With r²SCAN, we obtain for the Ta-Ga-Al compound Ta₅Ga₂Al (No. 140) a calculated E_gap of 0.00 eV.
With r²SCAN+rVV10, we obtain for rubidium yttrium titanium sulfide (Rb₃Y₃TiS₈) (No. 166) an average Bader volume of Rb of 27.3 Å3, an average Bader volume of Y of 14.4 Å3, an average Bader volume of Ti of 9.3 Å3 and an average Bader volume of S of 32.3 Å3.
With r²SCAN, we obtain for SrRu2Al10 (Cmcm) a shear modulus G of 72.1 GPa, a Young's modulus of elasticity of 178 GPa, a negative ratio of transverse to axial strain of 0.23, a density of 4.31 g/cm³, an incompressibility K of 111 GPa and an A^U of 0.09.
With r²SCAN, we obtain for Sr8Cu3In4N5 (Immm) an elastic stiffness constant C11 of 99.8 GPa, an elastic stiffness constant C12 of 38.8 GPa, an elastic stiffness constant C13 of 26.7 GPa, an elastic stiffness constant C22 of 88.0 GPa, an elastic stiffness constant C23 of 34.9 GPa and an elastic stiffness constant C33 of 94.0 GPa.
With r²SCAN+rVV10, we obtain for Na4ScPa3Te8 (R-3m) a shortest Sc–Te distance of 2.99 Å, a shortest Pa–Te distance of 3.12 Å and a shortest Na–Te distance of 3.15 Å.
With r²SCAN, we obtain for potassium erbium oxide (KErO₂) (No. 166) a m_h* (ab plane) of 1.4 m_0 and a m*_h,∥c of 7.3 m_0.
With r²SCAN, we obtain for the Y-Mg-Sn compound Y₂MgSn₉ (No. 123) a ρλ along the worst axis of 15.7 ×10⁻¹⁶ Ω m².
Calculations on the Y-Pd compound Y₂Pd (No. 62) with r²SCAN yield a reflectance (λ = 450 nm) of 39 %, a reflectance (λ = 550 nm) of 51 %, a reflectance (λ = 633 nm) of 53 % and a reflectance (λ = 650 nm) of 54 %.
Calculations on URh5Zn2 (I4/mmm) with r²SCAN yield a DOS(E_F) (with SOC) of 0.51 per eV per atom.
With r²SCAN, we obtain for Sc₅O₅N (No. 12) an absorption cross section per particle volume (C_abs/V) for a small sphere immersed in water, 400 to 700 nm of 32 μm²/μm³ and an absorption cross section per particle volume (C_abs/V) for a small sphere immersed in water, 700 to 1350 nm of 22 μm²/μm³.
Calculations on the Ca-Mg-Al compound Ca₂MgAl (No. 123) with r²SCAN yield a CIELAB lightness of 82, a CIELAB a* of 2, a CIELAB b* of 3 and a chroma (C*_ab) of 3.
Calculations on scandium carbide (Sc₇C₅) (No. 12) with r²SCAN yield an Im ε_inter at ħω = 0.5 eV of 13, an Im ε_inter at ħω = 0.75 eV of 5.7, an Im ε_inter at ħω = 1 eV of 5.5, an Im ε_inter at ħω = 1.25 eV of 8.5, an Im ε_inter at ħω = 1.5 eV of 10 and an Im ε_inter at ħω = 2 eV of 11.